Compound & System & Method & Remark & Vertical defect level above E$_{v}$, charge state +2 to +1 [eV] & Vertical charge transition level below the CBM, charge +2 to +1 [eV] & Vertical defect level above E$_{v}$, charge state 0 to -1 [eV] & Vertical charge transition level below the CBM, charge 0 to -1 [eV] \\
\hline
melt-quenched amorphous O$_{60}$La$_{20}$Al$_{20}$ & As-on-Al substitution, averaged over sites & HSE & this method missed its lab check; a learned potential made the glass; only 1 of 6 sites gave a value & 5.03 & 0.17 & 5.87 & -0.54 \\